Calculated properties

Task: estimate the PBE result for Si5Ge2CSn2 (space group Imm2).
Answer: density of states within about 0.4 eV of the Fermi level 0.148 states/eV per atom

Q: What does r²SCAN give for the Pb_Ga defect (6-fold site) in monoclinic InGaSb2 (space group Cm, #8) (1 in 8)?
A: The density of states within about 0.4 eV of the Fermi level is 0.382 states/eV per atom.

Q: What does PBE give for the O_i (q = 0) defect in triclinic HfTiSi4 (space group P-1, #2) (36-atom cell)?
A: The density of states within about 0.4 eV of the Fermi level is 0.291 states/eV per atom.

Task: estimate the LDA result for W substituting for Nb in Ta3NbC4 (space group Pm-3m) (1 in 4).
Answer: density of states within about 0.4 eV of the Fermi level 0.334 states/eV per atom

Q: What does WC give for Ag substituting for In in Ti2InC (space group P63/mmc) (25% Ag)?
A: The density of states within about 0.4 eV of the Fermi level is 0.504 states/eV per atom.

Q: What does rev-vdW-DF2 give for tetragonal MgHf2N3I (space group P4/mmm, #123)?
A: The density of states within about 0.4 eV of the Fermi level is 0.205 states/eV per atom.

Q: What does PBE give for Ge substituting for Si (5-fold site) in CaIn2Si2 (space group P2) (1 in 12)?
A: The density of states within about 0.4 eV of the Fermi level is 0.208 states/eV per atom.

Task: estimate the LAK result for the Ta_Zr defect (next to 6 N) in rhombohedral Hf3Zr2C2N3 (space group R3m, #160) (25% Ta).
Answer: density of states within about 0.4 eV of the Fermi level 0.231 states/eV per atom

Task: estimate the PBEsol result for monoclinic SnSi5Ge3C3 (space group Cm, #8).
Answer: density of states within about 0.4 eV of the Fermi level 0.106 states/eV per atom and energy of mixing from SnSi5Ge6 and SnSi5C6 in the Cm structure 283.8 meV/atom

Q: What does LDA give for rhombohedral WTi4C5 (space group R-3m, #166)?
A: The density of states within about 0.4 eV of the Fermi level is 0.261 states/eV per atom.

Task: estimate the r²SCAN result for monoclinic Ir2PtPdSi4 (space group Pm, #6).
Answer: density of states within about 0.4 eV of the Fermi level 0.171 states/eV per atom

Q: What does PBEsol give for the Pt_Pd defect in tetragonal ThPd2Si2 (space group I4/mmm, #139) (1 in 10)?
A: The density of states within about 0.4 eV of the Fermi level is 0.489 states/eV per atom.